Computed values

At the r²SCAN level, Zr7Sc [Fm-3m] shows a unscreened plasma energy of free electrons of 5.25 eV, a lowest plasmon of 7.80 eV, a plasmonic quality −ε1/ε2 at 633 nm of 0.29, a sunlight absorbed by an opaque piece of 36 %, a daylight through a 10 nm film of 26 % and a mean interband ε2 from 800 to 2500 nm of 36.

According to r2SCAN+rVV10, SnUIn2Cl8 [P-1] has a site moments (U) of 1.87 μB.

According to r²SCAN, Pd5Lu3 [Cmcm] has a resistivity times mean free path along worst axis of 30.5 ×10⁻¹⁶ Ω m².

According to r2SCAN+rVV10, RuRb2BrCl5 [I4mm] has a net moment of 0.00 μB per atom.

At the HSE level, BaGa12O19 [P63mc] shows a computed least direct gap of 4.11 eV and a computed band gap with spin-orbit coupling of 4.09 eV.

According to r²SCAN, CuGa(SO4)2 [C2/m] has an electron density of states mass of 0.56 m_e, an effective density of conduction states at 300 K of 1.1e+19 per cm³, a distance to the next conduction band of 2.36 eV, a hole mass of 14 m_e, a hole density of states mass of 18 m_e and an effective density of valence states at 300 K of 2e+21 per cm³.

According to r²SCAN, Ga2AgSr2 [C2/m] has a width of hyperbolic range of 0.00 eV and a mean interband ε2 from 800 to 2500 nm of 31.

At the GW (G₀W₀@r2SCAN) level, CsSH [I4/m] shows a computed band gap of 5.94 eV.

At the r2SCAN shifted to the HSE06 gap level, AgP2 [P2_1/c] shows a refractive index at 589 nm (at 20° from c) of 4.12, a refractive index at 589 nm (at 44° from a) of 4.21 and a refractive index at 589 nm (along b) of 4.24.

At the r²SCAN level, Pd7La3B2 [R-3m] shows a permittivity at 633 nm (ε1) of -0.75 and a permittivity at 633 nm (ε2) of 19.

At the r2SCAN+rVV10 level, C9H23N3Si [P-1] shows a distance to the next valence band of 0.12 eV.

According to r²SCAN, Ga8AuAg2 [C2/m] has an electrons per atom (filled shells, Ag 4d) of 9.7, a band centre from the Fermi level (filled shells, Ag 4d) of -5.26 eV, an electrons per atom (filled shells, Au 5d) of 9.5, a band centre from the Fermi level (filled shells, Au 5d) of -5.64 eV, an electrons per atom (filled shells, Ga 4s) of 1.2 and a band centre from the Fermi level (filled shells, Ga 4s) of -6.11 eV.

According to r²SCAN, Zn4Cu8La [I4/mmm] has a states at the Fermi level of 0.42 per eV per atom.

According to r²SCAN, GaYLa2O [P4/mmm] has a mean Bader basin volume (La) of 25.2 Å³, a mean Bader basin volume (Y) of 19.6 Å³, a mean Bader basin volume (Ga) of 36.7 Å³ and a mean Bader basin volume (O) of 12.2 Å³.

According to r²SCAN, PdZrHfMg [P4mm] has a volume of 19.9 Å³ per atom.

According to HSE, La6Sb3AsP2 [C2/m] has a computed band gap of 0.00 eV.